Calculated properties

Formula & Theory & Shortest film–substrate distance [angstrom] & Interface dipole [eV] \\
\hline
cubic Laves phase YPt$_2$(100) grown on orthorhombic MoO$_3$(100) & r2SCAN+rVV10 & 2.16 & -3.24 \\